Calculated properties

Crystal & System & Functional & Remark & Result \\
\hline
polar orthorhombic HfO$_2$ whose cation sites are 12.5% Al and 6.25% Si, with 3.12% of the O sites vacant to compensate & cell and ions relaxed to zero stress, single Hf$_{26}$Al$_4$Si$_2$O$_{62}$ SQS cell & HSE06 on r2SCAN+rVV10 geometries & not checked against measurements & calculated band gap (counting any defect levels) 5.5 eV \\
the reaction SiClOCH(CH3)2* → CH3CH(CH3)O* + SiCl* on Si/Ti-terminated C54-TiSi2(131) (axes a < b < c) & - & harmonic transition-state theory on r2SCAN+rVV10//rev-vdW-DF2 & the same calculation in rev-vdW-DF2 missed its lab check on barriers & log10 of the forward rate constant in s⁻¹ (200 °C) 7.5; log10 of the forward rate constant in s⁻¹ (300 °C) 8.4; log10 of the forward rate constant in s⁻¹ (400 °C) 9.1; log10 of the backward rate constant in s⁻¹ (300 °C, per site at unit coverages) 8.7 \\
single Ni adatom on Cu(111) with both in-plane lattice constants reduced by 3% & - & DFT-PBEsol & not checked against measurements; functionals disagree on its spin & hopping diffusion barrier in the easiest direction 0.033 eV \\
Si(100) 2×1 with both atoms of every dimer bearing one H & etch step (*Si)2(*SiH)SiF + HF(g) + H2O(g) → (*Si)2SiF2 + *SiH2 + H2O(g) (HF breaking the Si-Si dimer bond, with H2O as the proton's relay), surface area of 1.18 nm² per cell & rev-vdW-DF2//r2SCAN+rVV10 & not checked against measurements & co-adsorption energy of both molecules before reaction (negative if bound) -0.83 eV \\